With r2SCAN, we obtain for Hf3GeO8 (Immm) (remark: doubtful: two programs disagree under PBEsol) a static dielectric constant of 26. Calculations on Au1 Ca1 P1 Sr1 (F$\bar{4}$3m) with PBEsol (remark: doubtful) yield a static dielectric constant of 53. Calculations on Be2C3 (Pnnm) (+1.2% uniaxial strain along [010]) with r2SCAN yield a static dielectric constant of 13. With PBEsol, we obtain for Ca4AsPF2 (Pmm2) (remark: doubtful) a static dielectric constant of 15.